Calculated properties

PdPtGe in P4/nmm, (100) surface, 9.6 Å film
functional: DFT (r2SCAN)
remark: doubtful
density of states within about 0.2 eV of the Fermi level: 0.361 states/eV per atom

Nb2RhCo in P4/mmm, no. 123
functional: DFT (PBEsol)
density of states within about 0.2 eV of the Fermi level: 0.915 states/eV per atom
shear modulus (Hill average): 70.99 GPa
Young's modulus (Hill average): 193.5 GPa
elastic constant C11: 360.5 GPa
elastic constant C12: 146.3 GPa
elastic constant C13: 180.9 GPa

SrPdMnGe2(100) slab in I-4m2, no. 119, 8.5 Å film
functional: DFT (PBEsol)
density of states within about 0.2 eV of the Fermi level: 0.449 states/eV per atom
spin polarisation near the Fermi level: 26.40 %
largest spin moment on one atom: 3.413 μB

Ca2LaZn2Ga2(11-20) slab in R-3m, no. 166, 11.1 Å film
functional: DFT (r2SCAN)
remark: doubtful: the cells may differ in a second way, such as a distortion that only some of them made, so their differences needn't come from the stated change
density of states within about 0.2 eV of the Fermi level: 0.640 states/eV per atom

Pd8InAl2(100) slab in C2/m, no. 12, 19.3 Å film
functional: HSE12
density of states within about 0.2 eV of the Fermi level: 0.277 states/eV per atom

Ti4AlSiC2 in P-6m2, (11-20) surface, 4.5 Å film
functional: N12
density of states within about 0.2 eV of the Fermi level: 0.710 states/eV per atom

TaMoSi2C4(11-20) slab in P3m1, no. 156, 7.8 Å film
functional: DFT (r2SCAN)
density of states within about 0.2 eV of the Fermi level: 0.257 states/eV per atom

NiAu2CuSn2(010) slab in Immm, no. 71, 8.3 Å film
functional: DFT (r2SCAN)
remark: doubtful
density of states within about 0.2 eV of the Fermi level: 0.426 states/eV per atom

Ba2Au6AgZn in C2/m, (010) surface, 10.3 Å film
functional: DFT (LDA)
density of states within about 0.2 eV of the Fermi level: 0.391 states/eV per atom

B2 ScZn(110) slab in Pm-3m, no. 221, 11.7 Å film
functional: DFT (PBEsol)
density of states within about 0.2 eV of the Fermi level: 1.035 states/eV per atom

Mg2La3Pt2AuIn(010) slab in Amm2, no. 38, 19.7 Å film
functional: HISS
density of states within about 0.2 eV of the Fermi level: 0.580 states/eV per atom

Zr2Ge in P4/nmm, (001) surface, 7.7 Å film
functional: DFT (PBEsol)
density of states within about 0.2 eV of the Fermi level: 1.433 states/eV per atom

Ta8Ir(110) slab in I4/mmm, no. 139, 20.5 Å film
functional: DFT (r2SCAN)
density of states within about 0.2 eV of the Fermi level: 0.918 states/eV per atom

HfTiNiSi3(010) slab in Amm2, no. 38, 5.6 Å film
functional: mBEEF
density of states within about 0.2 eV of the Fermi level: 0.880 states/eV per atom

Co5Pd(110) slab in P4/mmm, no. 123, 3.6 Å film
functional: AM05
density of states within about 0.2 eV of the Fermi level: 1.220 states/eV per atom
largest spin moment on one atom: 1.915 μB

PdCu8(100) slab in I4/mmm, no. 139, 3.8 Å film
functional: DFT (PBEsol)
density of states within about 0.2 eV of the Fermi level: 0.347 states/eV per atom

Hf3Ir2RhAl3(10-10) slab in P-62m, no. 189, 6.2 Å film
functional: DFT (PBEsol)
density of states within about 0.2 eV of the Fermi level: 0.906 states/eV per atom

Ca2In3(100) slab in Fdd2, no. 43, 5.4 Å film
functional: DFT (PBEsol)
density of states within about 0.2 eV of the Fermi level: 0.626 states/eV per atom

WGe2 (tungsten digermanide) in Pnma, no. 62, (100) surface plane, 6.4 Å film
functional: DFT (PBEsol)
density of states within about 0.2 eV of the Fermi level: 0.661 states/eV per atom

ScHf4Rh5(110) slab in P4/mmm, no. 123, 4.6 Å film
functional: hybrid DFT (HSE06)
density of states within about 0.2 eV of the Fermi level: 0.530 states/eV per atom

Ca3Ga4Si2, slab model of the (110) surface, about 8 Å thick (on the ordered crystal's own axes)
functional: DFT (LDA)
density of states within about 0.2 eV of the Fermi level: 0.522 states/eV per atom

CrB-type scandium monosilicide(100) slab, 9.9 Å film
functional: DFT (r2SCAN)
density of states within about 0.2 eV of the Fermi level: 0.738 states/eV per atom

Y2ZrIr3(10-10) slab in P6_3/mmc, no. 194, 14.6 Å film
functional: hybrid DFT (HSE06)
density of states within about 0.2 eV of the Fermi level: 0.448 states/eV per atom

IrSnS4 in C2/m, no. 12, atomically thin sheet, 4 layers
functional: HSE06+D3(BJ)
density of states within about 0.2 eV of the Fermi level: 0.452 states/eV per atom